tetragonal RbInTe$_{2}$ (space group I4/mcm) / r²SCAN / calculated density 5.06 g cm⁻³ / decomposition energy (negative if stable) -65 meV atom⁻¹ / E$_{coh}$ 2.83 eV atom⁻¹
tetragonal Pd$_{5}$SnSe$_{2}$ (space group I4/mmm) / r²SCAN+rVV10 / calculated density 9.32 g cm⁻³ / decomposition energy (negative if stable) 31 meV atom⁻¹ / E$_{coh}$ 4.31 eV atom⁻¹ / DOS at E$_{F}$ 0.35 per eV per atom
ZrTiTe4 (space group P2/m) / rev-vdW-DF2 / calculated density 6.38 g cm⁻³ / decomposition energy (negative if stable) 12 meV atom⁻¹ / DOS at E$_{F}$ 0.42 per eV per atom
triclinic Ba$_{4}$Sn$_{11}$RuO$_{16}$ (space group P1) / r²SCAN / calculated density 5.88 g cm⁻³ / decomposition energy (negative if stable) 176 meV atom⁻¹ / E$_{coh}$ 4.73 eV atom⁻¹
Mn5Ga2Al (space group I4/mmm) / r²SCAN / calculated density 6.52 g cm⁻³ / decomposition energy (negative if stable) 29 meV atom⁻¹ / E$_{coh}$ 3.38 eV atom⁻¹ / DOS at E$_{F}$ 0.49 per eV per atom
monoclinic Zn$_{8}$PdSc$_{15}$O$_{32}$ (space group C2/m) / HSE / calculated density 4.54 g cm⁻³ / decomposition energy (negative if stable) 41 meV atom⁻¹
tetragonal Fe$_{5}$Co$_{4}$ (space group I4/mmm) / r²SCAN / calculated density 8.33 g cm⁻³ / decomposition energy (negative if stable) 53 meV atom⁻¹ / E$_{coh}$ 4.85 eV atom⁻¹ / DOS at E$_{F}$ 0.43 per eV per atom
monoclinic Ag$_{4}$Sn (space group P2$_{1}$/m) / r²SCAN+rVV10 / calculated density 10.09 g cm⁻³ / decomposition energy (negative if stable) 1 meV atom⁻¹ / E$_{coh}$ 3.23 eV atom⁻¹ / DOS at E$_{F}$ 0.25 per eV per atom [measured: Ag4Sn (Mg type (hP2), P63/mmc): density 10 g/cm³]